Calculated properties

Li18Si5Ge3 (P3m1) by r²SCAN (remark: doubtful: it includes the strain energy of another functional's geometry) -> mixing energy relative to Li9Ge4 and Li9Si4 in the P63/mmc structure 2.371 meV per atom